First-principles data

Within r2SCAN+U, PuBiLi2O6 (R-3, rhombohedral) is found to have a net magnetization of 0.00 μB per atom.
Within r2SCAN+U, Sr3Fe2CmO8 (Amm2) is found to have a CBM effective mass of 0.32 m0.
Y2Sc3Ni2 (C2/m) was studied in DFT-r2SCAN, where its ΔH_f equals -0.24 eV per atom.
Within DFT-r2SCAN, Li2RuO3 (lithium ruthenate) (C2/m, monoclinic) is found to have a stiffness matrix element C46 of 5.5 GPa.